Simulation summary

| crystal | symmetry | system | theory | formation energy [eV/atom] |
|---|---|---|---|---|
| CuSc0.733Ga0.267O2 | R-3m | statistically disordered mixed crystal | r²SCAN | -2.28 |
| Sn2CdAs2 | R-3m | - | r²SCAN+rVV10 | -0.10 |